Boltzmann equation in r2SCAN+U, with Ac's mass set to 138.9 gives AcVO4 in P2_1/c, #14 (temperature: 600, mass of: Ac, mass: 138.9) a fraction of κL due to wave-like tunneling at 600 K from the r2SCAN+U Boltzmann transport equation with one element's atomic mass altered of 32.72 %, a relative contribution of four-phonon processes to the scattering of heat-carrying modes at 600 K, from the r²SCAN+U Boltzmann transport equation with the atomic mass of one element modified of 15.1 %, a phonon MFP at 50% κL accumulation at 600 K from the r2SCAN+U BTE with the atomic mass of one element modified of 6.6 nm, a lattice thermal conductivity along the a axis at 600 K from the Boltzmann transport equation using r²SCAN+U, with the mass of one element altered of 1.42 W/(m·K), a κ_lat,b(600 K) from r²SCAN+U BTE calculations with the mass of one atomic species changed of 1.48 W/(m·K) and a c-axis lattice thermal conductivity at 600 K from the Boltzmann transport equation in r2SCAN+U with the atomic mass of one element modified of 1.81 W/(m·K).